Simulation summary

r2SCAN+rVV10 predicts that triclinic C16H19NO (space group P-1, no. 2) has a me* of 9.10 mₑ. r2SCAN+rVV10 gives monoclinic C7H6Cu2I2N2 (space group P21/c, no. 14) a me* of 3.20 mₑ. r2SCAN meta-GGA predicts that monoclinic Ti2GaKO6 (space group C2/c, no. 15) has a me* of 6.40 mₑ. r2SCAN meta-GGA gives trigonal Bi2SrRa3O9 (space group P-3m1, no. 164) a me* of 0.24 mₑ. r2SCAN meta-GGA predicts that orthorhombic Al2Cs2Si3O10 (space group Fdd2, no. 43) has a me* of 0.46 mₑ. r2SCAN+rVV10 gives KPdPS4 (space group I4/mcm) a me* of 0.64 mₑ. r2SCAN+rVV10 gives tetragonal Na2RbSbS4 (space group I-42m, no. 121) a me* of 1.10 mₑ. r2SCAN+rVV10 gives monoclinic AgSr2Cl6 (space group P21/c, no. 14) a me* of 6.90 mₑ.